Calculated properties

- amorphous indium gallium zinc oxide with an atomic ratio of In:Ga:Zn = 2:1:1, O atom (bonded to 2 In and 1 Ga; 3.76 Å from the defect) at interstitial H (charge -1; as H on metal; nearest metals In at 1.8 Å, Ga at 1.9 Å, Ga at 2.7 Å, Ga at 3.2 Å and In at 3.2 Å): DFT-r2SCAN (remark: not checked against measurements; a learned potential made the glass; the structure isn't a minimum in HSE06; usually not the lowest form at this charge; includes a lasting rearrangement of the glass; without the cell's charged background, about 0.2 eV higher per unit of positive charge; with the core hole its sign may differ) O 1s XPS binding energy shift (initial-state approximation) referenced to the mean of all O sites in the defect-free film -0.73 eV, initial-state chemical shift of the O 1s XPS binding energy from the same atom's defect-free value -0.28 eV
- low-density amorphous InGaZnO4 (5.24 g/cm³), O atom (bonded to 1 In and 2 Ga; 2.93 Å from the defect) at an O vacancy with one H 2.5 Å away (charge -1; as H on metal; the missing O was bonded to 1 In and 2 Zn; the metals nearest to the vacant site are Zn at 1.2 Å, In at 1.9 Å, Zn at 2.8 Å, Ga at 3.1 Å and Ga at 3.4 Å): DFT-r2SCAN (remark: not checked against measurements; a learned potential made the glass; metals trap two of the electrons, and in HSE06 such forms are almost never as stable as charge +1; without the cell's charged background, about 0.2 eV higher per unit of positive charge; with the core hole its sign may differ) O 1s XPS binding energy shift (initial-state approximation) referenced to the mean of all O sites in the defect-free film 0.28 eV, initial-state chemical shift of the O 1s XPS binding energy from the same atom's defect-free value -0.12 eV